Calculated properties

compound	symmetry	case	functional	computed minimum direct band gap [eV]
ordered Sn₀.₅Ge₀.₅Se	P2₁/m, no. 11	2D sheet, 1 ML	HSE06@PBE	1.570